First-principles data

formula, symmetry, case, functional, result
rhombohedral intermetallic Y2Ni3Ru, R-3m, -, DFT (r2SCAN), absorptive part of the interband relative permittivity at 0.5 eV 84; absorptive part of the interband relative permittivity at 0.75 eV 61; absorptive part of the interband relative permittivity at 1 eV 57; absorptive part of the interband relative permittivity at 1.25 eV 43; absorptive part of the interband relative permittivity at 1.5 eV 30; absorptive part of the interband relative permittivity at 2 eV 23
rhombohedral intermetallic Y4MgPdZn2, R-3m, -, DFT (r2SCAN), absorptive part of the interband relative permittivity at 0.5 eV 79; absorptive part of the interband relative permittivity at 0.75 eV 43; absorptive part of the interband relative permittivity at 1 eV 26; absorptive part of the interband relative permittivity at 1.25 eV 19; absorptive part of the interband relative permittivity at 1.5 eV 15; absorptive part of the interband relative permittivity at 2 eV 15
monoclinic intermetallic Ag5Ga, C2/m, -, DFT (r2SCAN), mean net atomic charge of Ag from Bader analysis -0.05 e; mean net atomic charge of Ga from Bader analysis 0.25 e
Cs4AuIBr2, P2/m, -, r2SCAN+rVV10 shifted to the HSE06 gap, direct absorption onset at α = 1 μm⁻¹ 4.01 eV; calculated excess of the optical onset over the energy gap 0.11 eV; direct absorption onset at α = 10 μm⁻¹ 4.08 eV; optical absorption coefficient for vertical transitions at a wavelength of 589 nm 0.00 per μm; ideal solar conversion efficiency of a 0.5 micron thick PV cell without phonon-assisted absorption 0.0 %
orthorhombic sodium lithium tin sulfide (NaLiSn2S4), Fmm2, -, DFT (r2SCAN), hyperbolic bandwidth 1.36 eV; mean imaginary part of the interband dielectric function from 800 to 2500 nm 1.9
rhombohedral lithium plutonium tantalum sulfide (Li3Pu3TaS8), R-3m, -, DFT (r2SCAN), Vzz at the Li nucleus -0.03 ×10²¹ V/m²; Vzz at the Ta nucleus -6.83 ×10²¹ V/m²; electric field gradient asymmetry η at the tantalum nucleus 0.00; Ta NQCC (absolute value) 524 MHz; highest NQR transition frequency for Ta 112 MHz
cubic intermetallic V6WAl, Pm-3, -, DFT (r2SCAN), Vzz at the V nucleus -3.89 ×10²¹ V/m²; electric field gradient asymmetry η at the vanadium nucleus 0.74; V NQCC (absolute value) 4.89 MHz; highest NQR transition frequency for V 0.987 MHz; Vzz at the W nucleus 0.00 ×10²¹ V/m²; Vzz at the Al nucleus 0.00 ×10²¹ V/m²
orthorhombic intermetallic Ca3Pt2Zn, Pnma, -, DFT (r2SCAN), mean atomic volume 24 Å^3/atom
rhombohedral barium neptunium selenide (Ba4NpSe6), R-3c, neptunium-237 Mössbauer spectra, r2SCAN+rVV10, Np isomer shift relative to NpAl2 0.00 mm/s
monoclinic scandium hafnium telluride (ScHfTe4), P2/m, -, r2SCAN+rVV10, C11 40.1 GPa; C12 17.1 GPa; C13 17.3 GPa; C22 66.1 GPa; C23 18.1 GPa; C33 66.3 GPa
monoclinic rubidium gallium chloride (RbGa3Cl8), C2/m, -, r2SCAN+rVV10, minimum gallium–chlorine bond distance d_min 2.17 Å; minimum rubidium–chlorine bond distance d_min 3.29 Å
orthorhombic intermetallic Ba2MgRh2, Immm, -, DFT (r2SCAN), minimum magnesium–rhodium bond distance d_min 2.66 Å; minimum barium–rhodium bond distance d_min 3.22 Å